Computed values

amorphous Ga-Zn oxide (Ga:Zn = 5:1), Ga atom (bonded to 4 O; 3.43 Å from the defect) at an O vacancy holding two H (charge +2; as one H on metal and a hydroxyl; the missing O was bonded to 3 Ga; nearest metals Ga at 1.8 Å, Ga at 1.8 Å, Ga at 2.5 Å, Ga at 3.3 Å and Ga at 3.4 Å) by r²SCAN (remark: such values missed their lab check; a learned potential made the glass; the sign means little, as η is near 1) -> ⁷¹Ga C_Q 16.6 MHz, EFG asymmetry parameter η 0.97
amorphous In-Ga mixed oxide with a molar In-to-Ga ratio of 1:5, Ga atom (bonded to 5 O; 2.45 Å from the defect) at interstitial H (charge +1; as a hydroxyl; nearest metals Ga at 2.3 Å, Ga at 2.5 Å, In at 2.8 Å, Ga at 2.8 Å and In at 3.3 Å) by HSE06 on r²SCAN geometries (remark: such values missed their lab check; a learned potential made the glass; includes a lasting rearrangement of the glass) -> ⁷¹Ga C_Q 19.2 MHz